## reaction OH* → H* + O* on Si-terminated tetragonal MoSi2(112) precovered with 7.3 O per nm², periodic surface cell of 1.24 square nanometres
RPBE//rev-vdW-DF2 results
remark: the surface itself rearranges; the layer rearranges into a lower form than its reference; the layer has a lower arrangement that the search missed; counts from the reactant's rearranged layer; may include a further rebuilding of the surface
barrier height from the adsorbed reactant to the transition state: 0.47 eV
transition-state energy relative to the separately adsorbed products: 1.57 eV

## t-phase ZrO2 (P42/nmc) with 3.12% Ca (cation-site basis) and 1.56% compensating O vacancies (O-site basis), Zr31CaO63 SQS supercell, one configuration, matched to the polar phase's (001) plane at 0% biaxial strain, own lowest-energy orientation
r²SCAN+rVV10 results
remark: not checked against measurements
shortest pseudocubic lattice parameter: 5.065 Å
intermediate axis length of the pseudocubic unit cell: 5.085 Å
longest cell edge in the pseudocubic setting: 5.273 Å

## substitutional Ti on the W site with an adjacent H adatom in freestanding single-layer 2H-WS2
HSE06 results
remark: the same atoms are lower as another defect; the spin is unsure; such sites, shapes and spins missed their lab check
overall spin moment when the charge is +1: 2 μB

## wurtzite AlN (P63mc), Y on Al's site next to a vacancy of Al, net spin 1 μB at charge -2 and 0 μB at charge -3, in a metastable form at charge -2
HSE06 results
remark: the carrier changes its orbital on the way; such barriers missed their lab check, and real ones can be far lower
classical barrier to electron trapping by the defect in charge state -2, from configuration-coordinate curves: 1.44 eV
Marcus barrier for conduction-band electron capture by the -2 charge state: 1.47 eV
activation barrier for capture of a hole at charge -3, Marcus model: 1.06 eV